## intermetallic Ti12Cu3Ni (#139), +1% axial strain in the [110] direction
DFT (PBEsol) results
average volume per atom: 15.1 Å³/atom

## intermetallic FeCo2Ni9 (#123), at a pressure of 8 GPa
PBEsol+SOC results
D(E) averaged from about 0.4 eV below to about 0.4 eV above E_F: 1.224 states/eV per atom
maximum spin magnetic moment on a single atom: 2.712 Bohr magnetons
maximum absolute local orbital moment: 0.097 Bohr magnetons

## iron(II) oxide (#194), magnetic ordering: 120° spiral
DFT (PBEsol) results
mean distance to the closest neighbouring atom: 2.011 angstrom

## intermetallic ZrRhPdAg (#47)
OFR2 results
ΔH_f: -0.57 eV/atom

## Mg3AsCl3 (#6)
revTPSS results
m_h* (harmonic average over directions): 0.540 mₑ

## KCoAu3C6N6 (#149)
DFT (r2SCAN) results
remark: doubtful: the run may have ended in a false, metastable or unconverged electronic or spin state
cell parameter a: 6.799 angstrom
unit cell dimension c: 7.514 angstrom
mass density: 4.665 g cm⁻³
experiment: a = 6.828, c = 7.808 Å (trigonal, single crystal, 298 K, X-ray diffraction), density 4.48 g/cm³ (trigonal, single crystal, measured density)

## intermetallic Cu2PtNiAl4 (#42)
DFT (LDA) results
remark: doubtful: it includes the strain energy of another functional's geometry
ΔH_f: -0.56 eV/atom

## cadmium tin zinc oxide (CdSn3Zn2O6) (#35), using the MgSn3Zn2O6 cell parameters
HSE06+D3(BJ) results
computed energy band gap: 0.33 eV